Calculated properties

According to HSE, CaGaMnO₅Sr (space group C2) has a largest magnitude of the magnetisation integrated over one Mn-centred atomic sphere of 3.25 μB.
According to HSE, Cl₆FeMnTl₂ (space group C2/m) has a largest magnitude of the magnetisation integrated over one Mn-centred atomic sphere of 4.44 μB and a largest magnitude of the magnetisation integrated over one Fe-centred atomic sphere of 3.56 μB.
At the HSE level, SrLaCuSbO6 (space group Pc) shows a largest magnitude of the magnetisation integrated over one Cu-centred atomic sphere of 0.76 μB.
According to HSE, MnO₆SbV (space group Pbcn) has a largest magnitude of the magnetisation integrated over one Mn-centred atomic sphere of 4.17 μB and a largest magnitude of the magnetisation integrated over one V-centred atomic sphere of 0.17 μB.
At the HSE level, Cr₄F₁₁O (space group P1) shows a largest magnitude of the magnetisation integrated over one Cr-centred atomic sphere of 2.43 μB and a largest magnitude of the magnetisation integrated over one O-centred atomic sphere of 0.50 μB.
At the HSE level, CoMoO₆Sr₂ (space group Fm-3m) shows a largest magnitude of the magnetisation integrated over one Co-centred atomic sphere of 2.62 μB.
At the HSE level, CoCuMg₆O₈ (space group P4/mmm) shows a largest magnitude of the magnetisation integrated over one Co-centred atomic sphere of 2.60 μB and a largest magnitude of the magnetisation integrated over one Cu-centred atomic sphere of 0.75 μB.
At the HSE level, Br₂ClCr (space group C2/m) shows a largest magnitude of the magnetisation integrated over one Cr-centred atomic sphere of 2.82 μB.
According to HSE, Ag₂F₆NiSr (space group P2₁/c) has a largest magnitude of the magnetisation integrated over one Ni-centred atomic sphere of 1.76 μB.
According to HSE, K3CeCu2Cl9 (space group C2/m) has a largest magnitude of the magnetisation integrated over one Ce-centred atomic sphere of 0.98 μB and a largest magnitude of the magnetisation integrated over one Cu-centred atomic sphere of 0.36 μB.
At the HSE level, Li₅O₅Th (space group C2/m) shows a largest magnitude of the magnetisation integrated over one O-centred atomic sphere of 0.39 μB.
According to HSE, Na2VSiO4(CO3) (space group P21/m) has a largest magnitude of the magnetisation integrated over one V-centred atomic sphere of 0.78 μB.